{"formula": "acetic acid adsorbed on Si0.5Ge0.5(100)-(2×1), with one H on each dimer atom", "case": "molecular adsorbate, areal density 0.82 nm⁻²", "xc": "RPBE-D3//r²SCAN+rVV10", "remark": "not checked against measurements; one random arrangement of the alloy; at best metastable, as a reacted form is lower in r2SCAN+rVV10", "energy of adsorption, negative when adsorption is favorable [eV]": -0.28}
{"formula": "amorphous In-Ga-O with In:Ga = 1:1", "case": "Ga atom (neighbours O at 1.84, 1.85 and 1.85 Å; H at 1.61 Å; nearest metal Ga at 3.02 Å; 1.61 Å from the defect) at an O vacancy holding two H (charge 0; as two H on metals; the missing O was bonded to 2 In and 1 Ga; nearest metals Ga at 1.9 Å, In at 2.1 Å, In at 2.2 Å, Ga at 3.6 Å and In at 3.7 Å)", "xc": "HSE06 ΔSCF on r²SCAN geometries", "remark": "not checked against measurements; a learned potential made the glass", "core-electron binding energy shift ΔCEBE of Ga 2p from the Ga mean in the defect-free film [eV]": -0.02}
{"formula": "Si3Ge in the P-4m2 structure with 0.694% substitution of Si by Sb (2.5×10²⁰ cm⁻³)", "case": "ordered alloy, periodic array of neutral dopants, site beside 2 Si and 2 Ge, at the undoped r2SCAN lattice, site symmetry mm2, no spin-orbit coupling", "xc": "LAK on r²SCAN geometries", "remark": "not checked against measurements; another form is close in energy, and other methods may prefer it; the sampled k-points may miss some valleys", "EF − EC [eV]": 0.227}
{"formula": "on Rh(111), the step Rh(cyclo-CCHCHCHCH)(CO)2(a) → Rh(CO)2(a) + cyclo-CCHCHCHCH(a)", "xc": "harmonic transition-state theory on rev-vdW-DF2", "remark": "this method missed its lab check on barriers; a ligand is bound by another atom than usual; the saddle has no imaginary mode on a rigid slab", "log10 of the forward rate constant in s⁻¹ at 200 °C": 5.3, "log10 of the forward rate constant in s⁻¹ at 300 °C": 6.6, "log10 of the forward rate constant in s⁻¹ at 400 °C": 7.5}
{"formula": "Al_Ti in a-Ti42Si8N50", "case": "mean of the per-site values", "xc": "r2SCAN", "remark": "not checked against measurements; a learned potential made the glass; sites were chosen for an easy hop of the host's atom", "Em (hop into adjacent Ti vacancy) [eV]": 0.77}
{"formula": "reaction Ir(chd)* + O* → Ir* + cyclo[CH(O)CHCH2CH2CHCH]* on Ir(111)", "case": "chd: 1,3-cyclohexadiene", "xc": "harmonic transition-state theory on optB88-vdW//rev-vdW-DF2", "remark": "the same calculation in rev-vdW-DF2 missed its lab check on barriers; the saddle is only one stage's, and another may be higher; a much lower path may exist; DFT didn't follow the whole path", "log₁₀(k1/s⁻¹), forward step, per site with θ = 1 for each adsorbed reactant, T = 200 °C": -11.1, "log₁₀(k1/s⁻¹), forward step, per site with θ = 1 for each adsorbed reactant, T = 300 °C": -7.2, "log₁₀(k1/s⁻¹), forward step, per site with θ = 1 for each adsorbed reactant, T = 400 °C": -4.4, "log10 kb (s⁻¹ per site, unit coverages) at 300 °C": 4.1}
{"formula": "P substituting for one Si atom at a depth of 2.8 Å in Si/Ti-terminated C54-TiSi2(131)", "case": "lattice parameters a < b < c", "xc": "r²SCAN+rVV10 on rescaled rev-vdW-DF2 geometries", "remark": "the same calculation in rev-vdW-DF2 missed its lab check on pure metals", "ΔE for host + PH3(g) → host with P in place of one Si + 3/2 H2(g) + Si(s) [eV]": -0.63, "segregation energy ΔE_seg referenced to a like site 4.6 Å beneath the surface (negative values favour this site) [eV]": 0.02}
{"formula": "gas-phase dissociative electron attachment e⁻ + P(OEt)2 → P(OEt)⁻ + OEt", "xc": "B2GP-PLYP-D3(BJ)//ωB97X-D3(BJ)", "remark": "not checked against measurements; a structure keeps a stray imaginary mode", "thermochemical threshold at 0 K [eV]": 2.97}